corundum (Al2O3), silicon dopant on an aluminum site complexed with a hafnium dopant on an aluminum site, charge 0, atom: Si with 3 O at 1.72 Å, part of the defect by r²SCAN ΔSCF (remark: such values missed their lab check; the frozen core may make Si's shifts 10 to 20% too large) → Si 2p core-level shift with respect to Si_Al in the +1 charge state -3.07 eV, Si 2p initial-state CLS vs. Si_Al (q = +1) -2.89 eV, Si 2p XPS shift due to final-state effects (referenced to silicon substituting for aluminum in the +1 charge state) -0.18 eV
amorphous In-Ga oxide (In:Ga = 2:1), O atom (neighbours In at 2.09 Å (which has 5 O), In at 2.12 Å (5 O), Ga at 2.16 Å (5 O), In at 2.21 Å (5 O); 2.86 Å from the defect) at interstitial H (charge -1; as H on metal; nearest metals In at 2.0 Å, In at 2.0 Å, Ga at 3.0 Å, Ga at 3.2 Å and In at 3.5 Å) by r2SCAN meta-GGA (remark: such values missed their lab check; a learned potential made the glass; usually not the lowest form at this charge; includes a lasting rearrangement of the glass) → ¹⁷O QCC (C_Q) 1.99 MHz, electric-field-gradient (EFG) asymmetry η 0.20
VSi2 (P6222), antisite disorder, long-range order parameter 0.50, where 1 is ordered and 0 random, begun with parallel moments by LDA on PBEsol geometries (remark: the lattice partly rebuilt itself on relaxing; a cell changed shape, which a film might not allow) → Fermi-level DOS per atom 0.54 states/(eV atom), per-atom energy increase over the pristine crystal 0.356 eV per atom
polar o-HfO2 co-doped with cation-site Gd (12.5%) and anion-site F (6.25%), unstressed, a single quasi-random Hf28Gd4O60F4 supercell, uniform P reversal in which polar and spacer layers trade places by HSE06 on r²SCAN+rVV10 geometries (remark: another path to the same state is lower; 4f levels left out) → theoretical bandgap energy (at the transition state) 6.5 eV
isolated In atom on TiN(111) capped with a complete layer of F on the lattice sites of the next N layer by transition-state theory on r²SCAN+rVV10 (remark: this method missed its lab check on barriers; an idealized termination; only a scale, as the barrier is under 3 kT) → site-to-site jump frequency per path along the easiest direction at 100 °C 1.1e+11 s⁻¹, site-to-site jump frequency per path along the easiest direction at 250 °C 2.1e+11 s⁻¹, site-to-site jump frequency per path along the easiest direction at 400 °C 3.1e+11 s⁻¹
intermediate (INT) along the aqueous-phase pathway for Ge–O bond breaking by the OH⁻ anion in the Ge(OH)3-OGe(OH)3 cluster model of GeO2, no further explicit waters, etchant at 1 mol/L, associative path; at this point: adduct by ωB97M-V/SMD//B3LYP-D4 → WBI of the Ge–O bond to the leaving group 0.52, IAO partial charge of the central Ge 1.71 e, intrinsic atomic orbital (IAO) charge of the departing oxygen -0.98 e
the reaction SiCl2OC(CH3)(CHC(CH3)(O))* → acac* + SiCl2* on Sc/Si-terminated ScSi(010) (axes c < a < b), acac: acetylacetonate by rev-vdW-DF2 (remark: this method missed its lab check; the barrier may be too low, as DFT didn't follow the whole path) → activation barrier relative to the adsorbed reactant 0.81 eV
monoclinic HfO2, yttrium dopant on a hafnium site complexed with a titanium dopant on a hafnium site, charge 0, spin 1/2, about C1 symmetry, nucleus: O with 3 Hf at 2.04 to 2.15 Å, 2.69 Å from the atom with the most spin by HSE06 hybrid DFT (remark: a lower, rearranged state exists) → l = 1 component of the spin population in the atom's PAW sphere 0.028 electrons
the reaction CH3OH* → CH3O* + H* on Rh(111) precovered with 1.9 (EtCp) per nm², 1.57 nm² cell by r²SCAN+rVV10//rev-vdW-DF2 (remark: not checked against measurements; the slab's lower magnetic state isn't used) → reaction energy for separately adsorbed reactants and products -0.25 eV
O vacancy near the interface of orthorhombic HfO2(100) on amorphous Al2O3, z = 4.2 Å into a-Al2O3 (z = 0 at interface 1), bonding neighbors: 3 Al by r2SCAN meta-GGA (remark: one site in one model; a metastable level in HSE06; not converged with the cell's size; a lower structure may be missing; the same calculation in HSE06 missed its lab check) → CTL (+2/+1) relative to the o-HfO2 VBM 3.15 eV
amorphous Hf0.5Zr0.5O2 on amorphous SiO2, Zr atom (bonded to 6 O at 2.03 to 2.63 Å; 4.4 Å from the defect's centre; 6.0 Å into the amorphous Hf0.5Zr0.5O2 from the interface) at interstitial H (charge +1; 4.6 Å into the amorphous Hf0.5Zr0.5O2 from the interface) in a stack by r²SCAN ΔSCF on HSE06 geometries (remark: atoms' shifts narrowly missed their lab check; one small model of the interface) → Zr 3d binding energy shift relative to the average inside the defect-free amorphous Hf0.5Zr0.5O2 0.43 eV
amorphous In-Zn mixed oxide with a molar In-to-Zn ratio of 2:1, O atom (bonded to 4 In; 3.65 Å from the defect) at an O vacancy holding one H (charge +1; as H on metal; the missing O was bonded to 1 In and 2 Zn; nearest metals Zn at 1.9 Å, In at 1.9 Å, Zn at 2.4 Å, In at 3.4 Å and In at 3.5 Å) by r2SCAN meta-GGA (remark: not checked against measurements; a learned potential made the glass; without the cell's charged background, about 0.2 eV higher per unit of positive charge; with the core hole its sign may differ) → ΔEB(O 1s, initial state) with respect to the pristine-film O average 0.24 eV, initial-state chemical shift of the O 1s XPS binding energy from the same atom's defect-free value 0.01 eV
ordered Hf0.5Zr0.5O2 (Pc), hydrogen interstitial complexed with a fluorine dopant on an oxygen site, at an O site coordinated by 1 Hf and 2 Zr (mean distance 2.11 Å), magnetic moment 1 μB in charge state -1 and 0 μB in charge state -2 by HSE06 hybrid DFT (remark: one charge is never the lowest (negative U); one vibration describes it poorly; the host also self-traps holes; such values missed their lab check) → emission FWHM at 0 K for hole capture in charge state -2 0.43 eV
amorphous In-Zn mixed oxide with a molar In-to-Zn ratio of 1:3, O atom (bonded to 1 In and 3 Zn at 1.98 to 2.20 Å) (the lower in coupling of 2 such), melt-quench model no. 7, without defects by r2SCAN meta-GGA (remark: such values missed their lab check; a learned potential made the glass) → ¹⁷O QCC (C_Q) -1.70 MHz, electric-field-gradient (EFG) asymmetry η 0.48
Si(111), with one H on each top Si atom, etch step (*Si)3SiH + Br(g) → (*Si)3Si• + HBr(g) (Br• taking H), 1.15 nm² cell by RPBE//r²SCAN+rVV10 (remark: not checked against measurements; without the halogen atom's spin-orbit coupling) → overall reaction energy (isolated reactants to isolated products) -0.52 eV
InP, phosphorus vacancy complexed with a nitrogen dopant on a phosphorus site, charge 0, spin 1/2, about C1 symmetry, nucleus: In with 1 N at 2.25 Å and 2 P at 2.64 Å, with the most spin by HSE06 hybrid DFT (remark: this charge is never the stable one) → N↑ − N↓ in the atom's Voronoi cell 0.356 electrons, PAW-sphere s spin population of the atom 0.135 electrons, l = 1 component of the spin population in the atom's PAW sphere 0.130 electrons, d-orbital spin population in the atom's PAW sphere 0.006 electrons
Mo_6/α-MoO3(010) (clean surface), most stable structure located, not reacted with the substrate by DFT (PBEsol) (remark: the same calculation in r2SCAN+rVV10 missed its lab check; an atom lies within the surface; includes a change of depth between the clusters; a larger cell may hold a lower, longer shape) → fragmentation energy into adsorbed clusters of 4 and 2 atoms -1.18 eV
α-cristobalite SiO2(101) slab bearing 4.9 single silanols (≡Si-OH) per square nanometer of surface, band of the O-H stretch of weakly hydrogen-bonded OH bonded to Hf and Si (one mode per cell) at the reacting site after the step In-O-H* + HfCl4 → In-O-HfCl3* + HCl (earlier: InMe3 binds at O-H and loses Me as CH4, then H2O replaces the grafted group's Me with OH, releasing CH4 (twice)), lateral cell size 1.6 nm² by rev-vdW-DF2 (remark: not checked against measurements; the product may have lower forms) → infrared intensity per cell for polarization perpendicular to the surface 0.4 km/mol
beta-Ga2O3, titanium dopant on a gallium site complexed with a carbon dopant on an oxygen site, charge 0, spin 1/2, on the Ga site with 6 O at a mean 2.00 Å and the O site with 3 Ga at a mean 1.87 Å, about Cs symmetry, nucleus: C with 2 Ga at 1.89 Å and 1 Ti at 1.91 Å, part of the defect and with the most spin by r²SCAN on HSE06 geometries (remark: this charge is never the stable one; in a test radical the isotropic part was over 25% off the all-electron value) → ¹³C isotropic hyperfine parameter a_iso 123 MHz, dipolar ¹³C hyperfine coupling constant T (A∥ = a_iso + 2T) 59.5 MHz
Ir(acac)3* → Ir(CH3C(O)CC(CH3)O)(acac)2* + H* step on iridium (111) bearing 3.7 adsorbed NH per nm², 1.61 nm² cell, acac: acetylacetonate by harmonic transition-state theory on rev-vdW-DF2 (remark: this method missed its lab check on clean surfaces' barriers; the layer has a lower arrangement that the search missed; the layer rearranges into a higher form than its reference, and a lower one may exist; the search may have missed a lower arrangement of the layer; may be too fast, as any rise to the separated fragments isn't counted) → log10(kf/s⁻¹) at 200 °C 7.9, log10(kf/s⁻¹) at 300 °C 8.9, log10(kf/s⁻¹) at 400 °C 9.6
amorphous Ga-Zn oxide (Ga:Zn = 2:1), O atom (bonded to 1 Ga and 2 Zn; 3.84 Å from the defect) at interstitial H (charge +1; as a hydroxyl; nearest metals Zn at 2.4 Å, Ga at 2.4 Å, Ga at 2.5 Å, Zn at 2.6 Å and Ga at 2.7 Å) by LAK on r²SCAN geometries (remark: such values missed their lab check; a learned potential made the glass) → ¹⁷O QCC (C_Q) 4.58 MHz
amorphous In-Ga-Zn-O (In:Ga:Zn = 2:1:2), In atom (bonded to 6 O; to 5 O without the defect; 2.64 Å from the defect) at interstitial H (charge +1; as a hydroxyl; nearest metals Zn at 2.4 Å, Zn at 2.5 Å, Zn at 2.5 Å, In at 2.6 Å and In at 3.0 Å) by r2SCAN meta-GGA (remark: such values missed their lab check, which had only other elements; a learned potential made the glass; includes a lasting rearrangement of the glass) → ¹¹⁵In NMR quadrupolar coupling parameter C_Q -202 MHz, electric-field-gradient (EFG) asymmetry η 0.87
Zn-doped polar orthorhombic ZrO2 (Pca2₁) with Zn on 3.12% of cation sites and charge-compensating vacancies on 1.56% of O sites, in-plane cell vectors of the polar phase's (111) plane scaled by +2% biaxial strain, own orientation of lowest energy, one special quasi-random Zr31ZnO63 cell by HSE06 on r²SCAN+rVV10 geometries (remark: not checked against measurements) → shift of the highest occupied level from its position in the polar Pca2_1 film, using anion alignment 0.00 eV, conduction-band-minimum shift from the polar Pca21 film's value, anion-aligned 0.00 eV
GaN, gallium vacancy complexed with a sulfur dopant on a nitrogen site, charge +1, spin 3/2, about C3v symmetry, nucleus: Ga with 4 N at 1.93 to 1.94 Å, 1.94 Å from the atom with the most spin, mean of 3 alike by PBEsol on HSE06 geometries (remark: the ground state is unsure; the isotropic part lacks core polarization) → Fermi contact term for ⁶⁹Ga -29.4 MHz, Ga-69 dipolar hyperfine constant A_dip (A∥ = A_iso + 2A_dip) 1.40 MHz